* triclinic CuAs2O6 (No. 2): r²SCAN+D3(BJ) largest local magnetic moment (spin contribution) 0.642 Bohr magnetons
* rhombohedral HgB2GeO6 (No. 148): DFT-HSE06 calculated band-gap energy 3.91 eV
* tetragonal TiV5Mo2 (No. 139): DFT-r2SCAN crystallographic density Dx 7.226 g/cm3, average nearest-neighbour interatomic distance 2.643 Å, lattice constant a 6.098 Å, c-axis lattice parameter 6.113 Å, average distance from the Mo site to its 8 nearest neighbors 2.643 Å
* tetragonal Tl2MnSnTe4 (No. 121): rSCAN magnetic moment per atom 0.00 μB/atom
* monoclinic KTlIn2Cl4 (No. 10): DFT-PBEsol crystallographic density Dx 4.108 g/cm3, average nearest-neighbour interatomic distance 3.129 Å, lattice constant a 7.694 Å, lattice parameter b 4.439 Å, c-axis lattice parameter 7.713 Å, lattice parameter β (conventional cell) 109.4 °
* triclinic Co4FePtNi12 (No. 2), +1% [100] uniaxial strain: DFT-PBEsol average volume per atom 10.8 Å³/atom
* tetragonal Sr2Zn3Al5 (No. 115), under biaxial strain of +3% in the (110) plane: r²SCAN-L calculated band-gap energy 0.00 eV
* tetragonal Fe2PtAlC (No. 123), cell parameters taken from Fe2NiAlC: DFT-PBEsol density of electronic states g(E) within roughly 0.2 eV on either side of the Fermi level 0.645 states/eV per atom, spin polarization near EF -22.56 %, largest local magnetic moment (spin contribution) 0.403 Bohr magnetons, magneto-crystalline anisotropy energy per atom (positive values indicate an easy axis) 0.101 meV atom⁻¹, magneto-crystalline anisotropy energy (MAE) per volume (positive values favour an easy axis) 1.573 MJ/m³, orbital magnetic moment μL of the most magnetic species -0.013 Bohr magnetons